- potassium copper zirconium sulfide KCuZrS3 in Cmcm, N_S, site 8f at 0 0.38 0.55: DD-RSH-CAM (remark: further charges may be stable) E(+1/-1) - E_VBM 0.39 eV, E_CBM - E(+1/-1) 1.51 eV
- CsTmSiS4 in P2_12_12_1, (010)-oriented surface, outermost layer a half-occupied layer of S, subsurface S, from the bulk band edges: hybrid DFT (HSE06) (remark: 4f levels left out) conduction band minimum below the vacuum level 2.63 eV